Simulation summary

We ran ωB97M-V/C-PCM//B3LYP-D4 on Si cluster model Si(OH)3-SiH2SiH3 undergoing Si-Si oxidation by aqueous peroxyacetic acid (1 M etchant, +3 explicit H2O, multi-step oxidation) (remark: this method missed its lab check) and found that its G(reactant complex) − G(separated reactants) at 25 °C is 22.6 kJ/mol, its Gibbs free energy of the first transition state (Si-O bond formation and H transfer) relative to the separated reactants at 25 °C is 71.7 kJ/mol, its ΔG(separated reactants → intermediate adduct) at 25 °C is 64.8 kJ/mol, its ΔG‡ of TS2 measured from the separated reactants at 25 °C (Si–O formation with Si–Si and O–O scission) is 78.4 kJ/mol and its product-complex free energy at 25 °C, referenced to the free reactants is -523.6 kJ/mol. When Si-Si bond cleavage in SiF3-SiH2SiH3 (a cluster model of silicon) by OH⁻ in aqueous solution (3 additional explicit H₂O, etchant at 1 mol L⁻¹, associative reaction path) is calculated with ωB97M-V/SMD//B3LYP-D4 (remark: this method missed its lab check), the G(reactant complex) − G(separated reactants) at 25 °C is 35.3 kJ/mol, the relative Gibbs energy of intermediate 1 (adduct, 25 °C, separated reactants = 0) is 18.0 kJ/mol, the second-intermediate free energy referenced to the free reactants (adduct, 25 °C) is -72.8 kJ/mol, the G(TS3) − G(separated reactants), Si–Si breaks, 25 °C is -11.2 kJ/mol, the INT3 free energy at 25 °C referenced to infinitely separated reactants (after bond scission, with a new group on the reaction center) is -25.6 kJ/mol and the Gibbs free energy change at 25 °C from the separated reactants to transition state 4 (in which 2 H transfers occur) is -21.4 kJ/mol. We ran ωB97M-V/SMD//B3LYP-D4 on NH3-assisted hydrolysis of the Si–C bond in Si(OH)F2-CH3 (a low-k organosilicate cluster model) in aqueous solution (3 additional explicit H₂O, etchant at 1 mol L⁻¹, associative reaction path) (remark: this method missed its lab check) and found that its G(reactant complex) − G(separated reactants) at 25 °C is 10.6 kJ/mol, its Gibbs free energy of the first transition state (Si-O bond formation and H transfer) relative to the separated reactants at 25 °C is 46.4 kJ/mol, its ΔG(separated reactants → intermediate adduct) at 25 °C is 6.4 kJ/mol, its free energy of the second transition state (Si–C bond breaking and hydrogen transfer) relative to the isolated reactants at 25 °C is 147.9 kJ/mol and its product-complex free energy at 25 °C, referenced to the free reactants is -78.2 kJ/mol. When the aqueous cleavage of the Nb-O bond of NbO(OH)2-ONbO(OH)2 (a cluster model of Nb2O5) by F⁻ (3 further explicit waters, etchant at 1 mol/L, a path on which the metal first binds the new group) is calculated with PBE0-D3(BJ)/SMD//B3LYP-D4 (remark: this method missed its lab check; includes the metal's uptake of water; the metal may hold too few waters; forms with a further bridge, which can be much lower, were left out), the G(reactant complex) − G(separated reactants) at 25 °C is -8.0 kJ/mol, the G(TS1) − G(separated reactants) for Nb–F formation at 25 °C is 4.0 kJ/mol, the relative Gibbs energy ΔG of the intermediate (bond uncleaved, incoming non-water group bound to the metal, 25 °C, separated reactants as zero) is -36.0 kJ/mol and the product-complex free energy at 25 °C, referenced to the free reactants is -8.4 kJ/mol. When the aqueous cleavage of the Si-O bond of Si(CH3)(OH)2-OH (a cluster model of a low-k organosilicate) by OH⁻ (3 additional explicit H₂O, etchant at 1 mol L⁻¹, associative reaction path) is calculated with PBE0-D3(BJ)/SMD//B3LYP-D4 (remark: this method missed its lab check), the G(reactant complex) − G(separated reactants) at 25 °C is 0.9 kJ/mol, the G(TS1) − G(separated reactants) for Si–O formation at 25 °C is 53.8 kJ/mol, the ΔG(separated reactants → intermediate adduct) at 25 °C is 43.0 kJ/mol, the free energy of the second transition state (Si–O bond breaking) relative to the isolated reactants at 25 °C is 54.5 kJ/mol and the product-complex free energy at 25 °C, referenced to the free reactants is 0.6 kJ/mol. We ran r2SCAN-D4/SMD//B3LYP-D4 on the aqueous cleavage of the Si-O bond of Si(OH)F2-OH by F⁻ with NH4⁺ (3 more waters included explicitly, 1 mol dm⁻³ etchant with its components already associated, proceeds associatively) (remark: this method missed its lab check) and found that its G(reactant complex) − G(separated reactants) at 25 °C is -6.9 kJ/mol, its G(TS1) − G(separated reactants) for Si–F formation at 25 °C is 14.6 kJ/mol, its relative Gibbs energy of intermediate 1 (adduct, 25 °C, separated reactants = 0) is -14.9 kJ/mol, its second-intermediate free energy referenced to the free reactants (adduct, 25 °C) is 30.7 kJ/mol, its Gibbs energy ΔG at 25 °C of transition state 3 (silicon–oxygen bond cleavage accompanied by hydrogen transfer) referenced to infinitely separated reactants is 29.5 kJ/mol and its product-complex free energy at 25 °C, referenced to the free reactants is 9.4 kJ/mol. When Si-N hydrolysis at SiF2-NH in the silicon nitride model ring SiF2NH(SiH2NH)3 (aq) (neat H₂O, associative path, 3 added explicit H₂O) is calculated with PBE0-D3(BJ)/SMD//B3LYP-D4 (remark: this method missed its lab check), the G(reactant complex) − G(separated reactants) at 25 °C is 18.9 kJ/mol, the G(TS1) − G(separated reactants) for Si–O formation at 25 °C is 41.4 kJ/mol, the relative Gibbs energy of intermediate 1 (adduct, 25 °C, separated reactants = 0) is 26.0 kJ/mol, the ΔG of TS2 vs. separated reactants (H transfer, 25 °C) is 34.8 kJ/mol, the second-intermediate free energy referenced to the free reactants (adduct, 25 °C) is 21.2 kJ/mol and the ΔG(TS3, H transfer) vs. separated reactants at 25 °C is 25.9 kJ/mol. When Si-H bond oxidation of SiF3-H by H2O2/HCl in water (stepwise oxidation mechanism, with 3 additional explicit waters, etchant as a preformed complex at 1 M) is calculated with PBE0-D3(BJ)/SMD//B3LYP-D4 (remark: this method missed its lab check), the G(reactant complex) − G(separated reactants) at 25 °C is 31.4 kJ/mol, the ΔG(separated reactants → intermediate adduct) at 25 °C is 42.6 kJ/mol, the Gibbs energy of the second transition state relative to the separated reactants (Si-O forms, H-O forms, Si-H breaks, O-O breaks and H transfer, 25 °C) is 79.1 kJ/mol and the product-complex free energy at 25 °C, referenced to the free reactants is -427.5 kJ/mol.